DFT results

With r2SCAN, we obtain for the Al-Al pair (Al on Ru's site) in Ru [P63/mmc] (96-site supercell, 3.77 Å apart, on lattice sites 3.79 Å apart, sharing 4 host neighbours) (remark: this method missed its lab check on indium's pairs in Cu and Ag; the interaction reaches far, so further shells and periodic images may matter) a binding energy (positive for attraction) of -0.007 eV. Calculations on one Cr atom on free-standing graphene with a trivacancy with r²SCAN+rVV10 (remark: this method missed its lab check) yield a maximum binding energy over all sites, relative to the free atom (positive = bound) of 5.80 eV, a formation energy at the most stable site, referenced to bulk Cr of -2.05 eV and an energy at the global minimum site vs. adatom on the pristine sheet of -5.39 eV. With RPBE on r²SCAN+rVV10 geometries, we obtain for one Sn adatom on unsupported graphene with a tri-vacancy (remark: the same calculation in r2SCAN+rVV10 missed its lab check) a maximum binding energy over all sites, relative to the free atom (positive = bound) of 3.52 eV, a saddle-point energy for passing through, measured from the free-atom limit of -2.38 eV, an energy at the global minimum site vs. adatom on the pristine sheet of -3.55 eV and a relative energy of the pass-through transition state (zero: adatom on pristine sheet) of -2.41 eV. Calculations on single-atom Fe on a suspended graphene monolayer with a 21.8° misorientation tilt grain boundary built from pentagons and heptagons with rev-vdW-DF2 on r²SCAN+rVV10 geometries (remark: the same calculation in r2SCAN+rVV10 missed its lab check) yield a maximum binding energy over all sites, relative to the free atom (positive = bound) of 1.25 eV, a saddle-point energy for passing through, measured from the free-atom limit of 2.52 eV, an energy at the global minimum site vs. adatom on the pristine sheet of -0.71 eV and a relative energy of the pass-through transition state (zero: adatom on pristine sheet) of 3.06 eV. With RPBE on r²SCAN+rVV10 geometries, we obtain for lone Zn adatom on a suspended h-BN sheet, one layer thick, with a tetravacancy of one N and its three neighbours, its 6 edge atoms replaced by O (remark: the same calculation in r2SCAN+rVV10 missed its lab check) a maximum binding energy over all sites, relative to the free atom (positive = bound) of -0.13 eV, a saddle-point energy for passing through, measured from the free-atom limit of 1.99 eV, an energy at the global minimum site vs. adatom on the pristine sheet of 0.03 eV and a relative energy of the pass-through transition state (zero: adatom on pristine sheet) of 1.89 eV. With HSE06+rVV10 on r²SCAN+rVV10 geometries, we obtain for Ir single atom on freestanding graphene with a V6 hole (one C6 ring removed) edged by 6 substitutional N atoms (remark: the same calculation in r2SCAN+rVV10 missed its lab check) a maximum binding energy over all sites, relative to the free atom (positive = bound) of 4.73 eV and an energy at the global minimum site vs. adatom on the pristine sheet of -3.56 eV. Calculations on the In_Ag–Rh_Ag defect pair in Ag (elemental silver) [Fm-3m, no. 225] (108 atoms in the defect-free supercell) with PBEsol on rescaled r²SCAN geometries (remark: the same calculation in r2SCAN missed its lab check on indium's pairs in Cu and Ag) yield an E_bind for the most energetically favourable geometry found (positive if bound) of 0.192 eV. Calculations on interstitial C paired with Al substituting for Ir in Ir (iridium) [Fm-3m, no. 225] (108-site cell, d_pair = 2.18 Å, 4 host neighbors in common, CN(C–Ir) = 5) with RPBE on rescaled r²SCAN geometries (remark: not checked against measurements; the interaction reaches far, so further shells and periodic images may matter) yield a binding energy (positive for attraction) of 0.005 eV. Calculations on the Zn-C pair (Zn on Cu's site and interstitial C) in Cu [Fm-3m] (108-site supercell, 2.03 Å apart, sharing 4 host neighbours, C beside 5 Cu) with r2SCAN (remark: not checked against measurements) yield a binding energy (positive for attraction) of -0.253 eV. With RPBE on r²SCAN+rVV10 geometries, we obtain for Bi single atom on a free-standing 1H-WSe2 monolayer with a single O-for-Se substitution in the top Se layer (remark: the same calculation in r2SCAN+rVV10 missed its lab check) a maximum binding energy over all sites, relative to the free atom (positive = bound) of -0.09 eV, a saddle-point energy for passing through, measured from the free-atom limit of 6.56 eV, an energy at the global minimum site vs. adatom on the pristine sheet of 0.03 eV and a relative energy of the pass-through transition state (zero: adatom on pristine sheet) of 6.50 eV. With rev-vdW-DF2 on r²SCAN+rVV10 geometries, we obtain for one Mn atom on a freestanding ML h-BN membrane with a single N-site vacancy (V_N) (remark: the same calculation in r2SCAN+rVV10 missed its lab check) a maximum binding energy over all sites, relative to the free atom (positive = bound) of 2.99 eV and an energy at the global minimum site vs. adatom on the pristine sheet of -2.83 eV. Calculations on one Al atom on free-standing pristine monolayer 1T-HfS2 with HSE06+rVV10 on r²SCAN+rVV10 geometries (remark: the same calculation in r2SCAN+rVV10 missed its lab check) yield a maximum binding energy over all sites, relative to the free atom (positive = bound) of 2.36 eV.